Calculated properties

β-N4Si3, (C_Si–Mg_Si) defect complex, charge -1, spin 1/2, about C1 symmetry, nucleus: Si with 4 N at 1.70 to 1.74 Å, 1.7 Å from the atom with the most spin by DD-PBE0 on HSE06 geometries -> site spin magnetisation (Voronoi-cell integration) 0.008 electrons
monoclinic Hf0.75Zr0.25O2, space group P21/c, doped with aluminum (6.25% of cation sites) and containing 1.56% compensating oxygen vacancies, stress-free, one quasi-random Hf23Zr7Al2O63 cell by r²SCAN+rVV10 (remark: not checked against measurements) -> K_VRH 197 GPa, polycrystalline shear modulus in the Hill approximation 94 GPa
gaseous AsH2(SiMe3), name: (trimethylsilyl)arsine by binary-encounter-Bethe (BEB) theory on Hartree-Fock orbitals with an ωB97M-V threshold (remark: this method missed its lab check) -> maximum total ionisation cross section by electron impact 16.8 Å²
gaseous YCp2(SiH3), name: bis(cyclopentadienyl)(silyl)yttrium by binary-encounter-Bethe (BEB) theory on Hartree-Fock orbitals with an ωB97M-V threshold (remark: not checked against measurements) -> total electron impact ionisation cross-section at 50 eV 29.2 Å², total electron impact ionisation cross-section at 70 eV 30.3 Å², total electron impact ionisation cross-section at 100 eV 29.0 Å², total electron impact ionisation cross-section at 200 eV 22.5 Å², total electron impact ionisation cross-section at 500 eV 13.0 Å², total electron impact ionisation cross-section at 1000 eV 7.83 Å²
gas-phase ion-pair formation e⁻ + triaz → (CH3)2CHNNNC(CH3)2⁺ + H⁻ + e⁻, parent molecule: the neutral radical of the 1,3-diisopropyltriazenido ligand by CCSD(T)//ωB97X-D3(BJ) (remark: not checked against measurements) -> thermochemical threshold Eth(0 K) 8.69 eV
a-SiOₓ (x = 1.5, Si44O66 model), reaction Si-Si + H2 → Si-H + H-Si of one molecule with one Si-Si bond, at one 2.34 Å bond picked as typical, with the attacked Si bonded to 2 O and 2 Si, and the leaving Si to 4 Si at angles of 96°, 97° and 104° to the bond by r²SCAN+rVV10 (remark: the glass is a bond-switching model) -> zero-point shift in the energy of the molecular precursor state at the bond (free gas and empty glass as reference) 0.15 eV, ΔE_ZPE for the reaction (starting from the free gas and the empty glass) 0.18 eV
monoclinic ZrO2 [P21/c], F on O's site next to Ga on Zr's site, charge 0, on the O site with 3 Zr at 2.05 to 2.16 Å by r²SCAN -> QTAIM charge of a single O atom 4.9 Å away from the defect centre -1.36 e, QTAIM charge of a single O atom 5.0 Å away from the defect centre -1.36 e, QTAIM charge of a single O atom 5.2 Å away from the defect centre -1.35 e, QTAIM charge of a single O atom 5.3 Å away from the defect centre -1.31 e
amorphous In-Zn-O with In:Zn = 2:1, Zn atom (bonded to 4 O; 3.00 Å from the defect) at an O vacancy holding one H (charge -1; as H on metal; the missing O was bonded to 3 In; nearest metals In at 1.9 Å, In at 2.0 Å, In at 2.7 Å, Zn at 3.0 Å and Zn at 3.1 Å) by HSE06 on r²SCAN geometries (remark: such values missed their lab check; a learned potential made the glass; it may ionize in a larger cell; metals trap two of the electrons, and in HSE06 such forms are almost never as stable as charge +1) -> C_Q(⁶⁷Zn) -18.2 MHz
the product complex of the gas-phase ligand exchange Pt(MeCp)(CH3)3 + SiH(CH3)3 → PtH(MeCp)(CH3)2 + Si(CH3)4, singlet by ωB97X-D3(BJ) -> silicon–carbon distance for the bond that the reaction forms 1.88 Å, Si-C MBO (bond formed on reaction) 1.11
zircon (O4SiZr), (Al_Si–P_Si) defect complex, in its lowest form at each charge by HSE06 (remark: the pair may not be bound; not checked against measurements) -> transition level (0/-2) above Ev 5.87 eV, pressure dependence of the (0/-2) level above EV, d(ET − EV)/dP 26 meV/GPa, rate of change with pressure of EC − ET for the (0/-2) level 1 meV/GPa
monoclinic HfO2(001) on amorphous SiO2, Si atom (bonded to 4 O at 1.58 to 1.70 Å; 1.8 Å from the defect's centre; 1.1 Å into the amorphous SiO2 from the interface) at an O vacancy (charge +2; 0.6 Å into the amorphous SiO2 from the interface) in a stack by HSE06 ΔSCF (remark: atoms' shifts narrowly missed their lab check; one small model of the interface; atoms move off their sites; the frozen core made Si's shifts 12% too large in test molecules) -> ΔBE (Si 2p, same atom, with defect minus without) 1.70 eV
alpha-Al2O3 [R-3c], Rh_i center, charge +2, spin 1/2, about Ci symmetry, nucleus: O with 4 Al at 1.90 to 2.10 Å and 1 Rh at 2.01 Å, 2.01 Å from the atom with the most spin, mean of 4 alike by HSE06 -> smallest-magnitude principal value of the ¹⁷O hyperfine tensor -7.31 MHz, intermediate-magnitude principal value of the ¹⁷O hyperfine tensor -7.52 MHz, principal component of A(¹⁷O) with the largest absolute value -15.9 MHz, core contribution to the ¹⁷O Fermi contact term 1.22 MHz
an extra Ir atom in amorphous La2O3, charge -1, Fermi level at mid-gap, mean over cells' lowest sites by HSE06 on r²SCAN geometries (remark: not checked against measurements; a learned potential made the glass; charge or spin leaves the guest in some cells; an electronic state is unsure; the glass settled further in some cells) -> solution energy relative to a free iridium atom -3.51 eV
amorphous Al2O3 on amorphous In3GaZn2O8, C on O's site with added H (charge +5; 0.7 Å into the amorphous In3GaZn2O8 from the interface; nearest its centre are O at 1.6 Å, C at 1.6 Å and H at 1.6 Å) in a stack by PBEsol on HSE06 geometries (remark: atoms' shifts narrowly missed their lab check; one small model of the interface; includes a wider rearrangement of the stack; an unsure alignment; atoms move off their sites) -> defect-induced initial-state O 1s binding-energy shift for one atom 2.8 Å from the defect center (higher-valued of 2 site types at that distance) 2.25 eV, initial-state Al 2p XPS shift produced by the defect at a single atomic site 2.9 Å from its center 0.24 eV, initial-state O 1s XPS shift produced by the defect at a single atomic site 3.1 Å from its center 0.30 eV, initial-state Al 2p XPS shift produced by the defect at a single atomic site 3.1 Å from its center 0.63 eV, initial-state Al 2p XPS shift produced by the defect at a single atomic site 3.6 Å from its center -0.03 eV, initial-state In 3d XPS shift produced by the defect at a single atomic site 3.7 Å from its center 0.63 eV
antipolar Pbca-ZrO2 with 3.12% of the host cations replaced by magnesium and 3.12% by molybdenum, stress-free, one quasi-random Zr30MgMoO64 cell by r²SCAN (remark: not checked against measurements) -> computed E_gap (counting any defect levels) 2.23 eV
hexagonal GaN, (Be_Ga–Sc_Ga) defect complex, net spin 1 μB at charge 0 and 0 μB at charge -1 by DD-r²SCAN (remark: such values missed their lab check) -> vertical photoluminescence energy for electron capture at charge 0 1.76 eV, optical ionization energy (vertical) for hole detrapping from charge 0 1.93 eV
SiH2Cl2 adsorbed on bare monoclinic WO3(001), coverage 0.92 per nm², intact by ωB97M-V//r²SCAN+rVV10 (remark: not checked against measurements; at best metastable, as a reacted form is lower in r2SCAN+rVV10) -> E_ads (negative for stable adsorption) -0.64 eV
c-Si, (Bi_Si–Te_Si) defect complex, in its lowest form at each charge by HSE06 (remark: the pair may not be bound) -> variation in defect formation energy with Fermi level at the top of the valence band, charge state +3, isotropic volume change of -1.5% 269 meV, variation in defect formation energy with Fermi level at the top of the valence band, charge state +3, isotropic volume change of +1.5% -262 meV, formation enthalpy change of the defect in charge state +3 with uniaxial loading along [110] to -1% strain, preferred orientation, Fermi energy at the valence-band edge 317 meV, formation enthalpy change of the defect in charge state +3 with uniaxial loading along [110] to +1% strain, preferred orientation, Fermi energy at the valence-band edge 6 meV
bare cubic TaN(100), distorted, reaction H2 → H* + H* (dissociative adsorption), 1.54 nm² cell by rev-vdW-DF2//r²SCAN+rVV10 (remark: r2SCAN+rVV10 missed its lab check on barriers; its electronic state is in doubt; other bonds change too; the ideal slab's distortion is peculiar to this cell) -> activation barrier relative to the adsorbed state 0.38 eV, saddle-point energy relative to the separated reactants 0.28 eV, reverse barrier height Eb,rev 1.19 eV, Ea,overall (largest energy increase from any state to a later one) 0.38 eV
•Si≡Si3 defect near the SiO2/Si(001) interface, 0.7 Å into the Si from interface 2, total charge +1, reaction: Si-H → bare Si + H in a nearby bond by HISS (remark: one path at one site in one model; the products have a lower arrangement; the same calculation in HSE06 missed its lab check) -> FS energy w.r.t. neutral passivated site + h⁺ at E_VBM(Si) 1.73 eV
a-In–Ga–Zn–O with cation ratio In:Ga:Zn = 2:1:2, O atom (bonded to 2 In, 1 Ga and 1 Zn at 2.02 to 2.16 Å), defect-free, quenched sample 6 by LAK on r²SCAN geometries (remark: such values missed their lab check; a learned potential made the glass; the sign means little, as η is near 1) -> C_Q(¹⁷O) -1.98 MHz
amorphous In-Ga-O with In:Ga = 1:2, Ga atom (bonded to 4 O; 3.09 Å from the defect) at an O vacancy holding one H (charge -1; as H on metal; the missing O was bonded to 3 Ga; nearest metals Ga at 1.9 Å, Ga at 2.1 Å, Ga at 2.4 Å, Ga at 2.7 Å and Ga at 3.4 Å) by r²SCAN (remark: not checked against measurements; a learned potential made the glass; it may ionize in a larger cell; metals trap two of the electrons, and in HSE06 such forms are almost never as stable as charge +1; without the cell's charged background, about 0.2 eV higher per unit of positive charge; with the core hole its sign may differ) -> Ga 1s binding energy shift without final-state effects, relative to the Ga average in the defect-free film 0.22 eV, Ga 1s binding energy shift without final-state effects, relative to the same atom in the absence of the defect 0.13 eV
the second transition state in the aqueous cleavage of the Si-N bond of Si(OH)3-NHSiH3 (a cluster model of silicon nitride) by OH⁻, no further explicit waters, etchant at 1 mol/L, associative path; at this point: Si-N breaks and H transfer by ωB97M-V/SMD//B3LYP-D4 -> Wiberg bond order between the central Si and the leaving N 0.22, intrinsic atomic orbital partial charge on the central silicon atom 1.89 e, intrinsic atomic orbital (IAO) charge of the departing nitrogen -1.25 e
the reaction CH2CCHNCH* → CH2CCHN* + CH* on Al/Cu-terminated θ-CuAl2(101) by optB88-vdW//rev-vdW-DF2 (remark: the same calculation in rev-vdW-DF2 missed its lab check; the surface itself rearranges) -> activation energy from the adsorbed reactant 1.17 eV
GaP(110) slab, otherwise clean, reaction AsH2* → AsH* + H* (decomposition of an adsorbed fragment; the group's H moves to a surface P atom that is three or more bonds from its site, and its As atom bonds to a surface P atom that is three or more bonds from its site) at two bonded surface atoms (Ga-AsH2 and P-H), 1.25 nm² cell by r²SCAN+rVV10 -> equilibrium length of the product's newly created H-P bond 1.42 Å, equilibrium length of the product's newly created As-P bond 2.82 Å
amorphous In-Zn-O with In:Zn = 1:3, O atom (bonded to 1 In and 4 Zn; 2.13 Å from the defect) at interstitial H (charge +1; as a hydroxyl; nearest metals Zn at 2.4 Å, In at 2.5 Å, Zn at 2.5 Å, In at 2.6 Å and Zn at 3.0 Å) by HSE06 on r²SCAN geometries (remark: such values missed their lab check; a learned potential made the glass) -> C_Q(¹⁷O) -2.57 MHz
NNb [P-6m2], Sn diffusion via vacancies, on Nb's site, paired with a vacancy of Nb by RPBE on r²SCAN geometries (remark: not checked against measurements) -> binding energy of the solute–vacancy pair (positive values mean binding) 0.38 eV
amorphous In-Zn oxide (In:Zn = 5:1), O atom (neighbours Zn at 1.89 Å (which has 4 O), In at 2.07 Å (5 O), In at 2.14 Å (5 O), In at 2.34 Å (4 O); 2.79 Å from the defect) at an O vacancy (charge 0; the missing O was bonded to 3 In; nearest metals In at 1.5 Å, In at 1.9 Å, In at 2.7 Å, In at 2.8 Å and Zn at 2.9 Å) by r²SCAN (remark: not checked against measurements; a learned potential made the glass; with the core hole its sign may differ) -> O 1s binding energy shift without final-state effects, relative to the O average in the defect-free film 0.30 eV, O 1s binding energy shift without final-state effects, relative to the same atom in the absence of the defect 0.98 eV
polar o-HfO2 with 12.5% of the cations replaced by Ce, (111) film at 0% biaxial strain, one quasi-random Hf28Ce4O64 cell, uniform polarization reversal with the polar and spacer layers swapping roles by GGA-PBEsol (remark: the same calculation in r2SCAN+rVV10 missed its lab check; another path to the same state is lower; real films switch at far lower fields) -> forward-switching intrinsic Ec, from the steepest gradient of the energy–polarization path 13.4 MV/cm, Ec (intrinsic, max. path slope, backward) 12.9 MV/cm
the product complex of the gas-phase ligand exchange PtH(CH3)(CO)2 + AlH3 → PtH2(CO)2 + AlH2(CH3), singlet by PW6B95-D3(BJ)//ωB97X-D3(BJ) (remark: not checked against measurements) -> H_rel (298 K, separated reactants as zero) -119.6 kJ/mol
HCO/NiAl(100) (Al-terminated) by r²SCAN+rVV10//rev-vdW-DF2 (remark: the same calculation in rev-vdW-DF2 missed its lab check) -> formation energy taking CH4(g), H2O(g) and H2(g) as reference states -0.06 eV
pristine monoclinic HfO2(-111), surface O atom (bonded to 3 Hf, and to Ti of the adsorbate; 1.1 Å below the adsorbate-free surface's top heavy atom) beside the adsorbed product of the step Ti(OiPr)4 → Ti(OiPr)3* + OiPr*, coverage 0.76 per nm² by r²SCAN+rVV10 (remark: the product may have lower forms) -> smallest bonded O–Hf distance 2.14 Å, largest bonded O–Hf distance 2.19 Å, O(surface)-Ti(adsorbate) bond distance 2.14 Å